vdW-DF run on Sr2Pd2Au2SiGe3 in C2, No. 5 (remark: doubtful: it includes the strain energy of another functional's geometry) finished: mixing energy relative to SrPdAuSi2 and SrPdAuGe2 in the I-4m2 structure = -2.606 meV per atom